Calculated properties

When MnS$_{6}$V$_{2}$ in C2/m is calculated with rVV10, the average DOS within approximately ±0.2 eV of the Fermi level is 0.392 states/eV per atom, the spin polarization near the Fermi level is -41.86 % and the largest local spin magnetic moment μ$_{spin}$ is 1.773 Bohr magnetons.
We ran PET-OMat-S (machine-learned potential) on indium incorporated on the cadmium sublattice (InCd) (site 2 of 4) in Cd$_{4}$GeSe$_{6}$ in Cc (1 out of 16) and found that its substitution energy is 0.26 eV.
We ran optB88-vdW on a (010) slab of Mo$_{2}$Nb$_{3}$W (approximately 8 Å in thickness, {100}-oriented in the parent tetragonal frame, rhenium in place of the outermost molybdenum) and found that its average DOS within approximately ±0.2 eV of the Fermi level is 1.067 states/eV per atom.
When a neutral Se vacancy (site 4 of 4) in Pt5Se8Te2 in P-3m1 (45-atom cell) is calculated with HSEsol, the average DOS within approximately ±0.4 eV of the Fermi level is 0.246 states/eV per atom.
When the (110) GeSi$_{5}$VW$_{2}$ surface in I4mm (4.5 Å thick film) is calculated with PBEsol, the surface energy per unit area is 2.30 J/m².
We ran HSE06 on Al$_{2}$Ba$_{2}$CaP$_{4}$ in C2/m and found that its mean atomic volume is 25.0 Å³/atom.
We ran r²SCAN on zirconium incorporated on the titanium sublattice (ZrTi) in MoSbTi$_{2}$ in P4/mmm (1 out of 16) and found that its unit cell dimension a is 3.457 Å, its cell parameter along the c axis is 5.846 Å, its average of the 14 shortest interatomic distances from the doping site is 3.067 Å and its change in average atomic volume is 1.187 %.
When neutral antisite nickel on the platinum sublattice (NiPt) (site 2 of 4) in Ni$_{3}$Pt$_{4}$Si$_{8}$Ti in Pm (relative to the pure elements, supercell of 32 atoms) is calculated with PET-OMat-S (machine-learned potential), the defect formation energy is 0.46 eV.
We ran PBEsol on a neutral yttrium-site vacancy (VY) in Hf$_{2}$N$_{3}$Y$_{2}$ in C2/m (calculated in a cell of 35 atoms) and found that its average DOS within approximately ±0.4 eV of the Fermi level is 0.387 states/eV per atom.
We ran PBEsol on the (010) MnNi$_{5}$ surface in Cmmm (5.2 Å thick film) and found that its workfunction is 4.84 eV.
We ran r²SCAN on the (110) surface of In2AsBi in I-42d (6.9 Å film) and found that its mean nearest-neighbor separation is 2.707 Å, its slab thickness between the outermost nuclei is 5.349 Å and its minimum nearest-neighbour distance is 2.618 Å.
We ran r2SCAN+D3(BJ) on a 2D form of Bi$_{2}$S$_{3}$Sb$_{2}$Te$_{3}$ in Pm (1-layer) and found that its theoretical bandgap energy is 0.92 eV.
We ran LDA on the (110) full-Heusler AlCo$_{2}$Mn surface (4.0 Å thick film) (remark: doubtful: it includes the strain energy of another functional's geometry) and found that its surface energy per unit area is 2.85 J/m².
When Ba$_{2}$InO$_{6}$W in Fm$\bar{3}$m is calculated with BLYP, the average DOS within approximately ±0.4 eV of the Fermi level is 0.592 states/eV per atom.
We ran LDA on a (100) film of Ta5Ga3 (about 10 Å thick) and found that its workfunction is 4.41 eV.
When the (11$\bar{2}$0) HgMnSe$_{2}$ surface in R$\bar{3}$m (6.7 Å thick film) is calculated with PBEsol, the net magnetic moment μ is 0.76 μB per atom.
We ran r²SCAN on the (110) surface of ScZr4N5 in I4/m (5.1 Å film) (remark: doubtful) and found that its workfunction is 2.32 eV.
We ran HSE06 on the (101) BrCl$_{2}$RbSr surface in P4/mbm (4.7 Å thick film) and found that its mean nearest-neighbor separation is 2.878 Å, its slab thickness between the outermost nuclei is 4.323 Å and its minimum nearest-neighbour distance is 2.707 Å.
When a neutral zinc-site vacancy (VZn) in S$_{2}$Sc$_{4}$Zn in Cmcm (relative to the pure elements, supercell of 28 atoms) is calculated with PBEsol (remark: doubtful: it relaxed to a cell whose proportions differ from the given one's by over 8%), the defect formation energy is 1.56 eV.
When sulfur incorporated on the arsenic sublattice (SAs) (site 3 of 3) in AlAs$_{6}$In$_{6}$P in Imm2 (1 out of 12) is calculated with vdW-DF3-opt2, the substitution energy is -0.25 eV.
We ran LDA on S$_{2}$TeZr in Pm and found that its ΔH$_{f}$ is -1.19 eV/atom.
When the (110) CuGd$_{3}$O$_{6}$ surface in P$\bar{1}$ (5.9 Å thick film) is calculated with PBEsol (remark: doubtful: the cells may differ in a second way, such as a distortion that only some of them made, so their differences needn't come from the stated change), the mean nearest-neighbor separation is 2.029 Å, the slab thickness between the outermost nuclei is 4.784 Å and the minimum nearest-neighbour distance is 1.823 Å.
We ran HSE12s on Au$_{5}$Li$_{2}$Ni$_{13}$ in I$\bar{4}$ (long dopant–dopant distance) (remark: doubtful: it includes the strain energy of another functional's geometry) and found that its pair interaction energy E$_{int}$ (negative values indicate attraction) is 3.474 eV.
We ran r²SCAN on HLuOS in P2$_{1}$/m and found that its mean atomic volume is 14.6 Å³/atom.